Simulation summary

[PBE0-D3(BJ)] gaseous Li(EtCp): d_min(Li-C), central atom to ligand = 2.077 Å, maximum Li-C distance between the central atom and its ligands = 2.097 Å, IAO partial charge of the central Li atom = 0.93 e, q(Li) of the central atom from Bader analysis = 0.87 e